{"compound": "aluminum oxide (Al2O3)", "space_group": "Fdd2", "method": "DFT (PBE)", "calculated Eg [eV]": 4.33, "measured": "Al2O3 (phase not stated): band gap 9.0 eV (bulk)"}
{"compound": "AgLaSTe", "space_group": "P2_1/c", "system": "-0.8% isotropic strain within the (010) plane", "method": "DFT (PBEsol)", "calculated Eg [eV]": 0.62}